Computed values

1. Zr4BN2 [Cmcm], (023) surface: the study of a molecule's splitting in DFT (r2SCAN, on a path from the gas that only a learned potential relaxed) (remark: on (023)) r2SCAN H2(g) dissociative chemisorption barrier 0 eV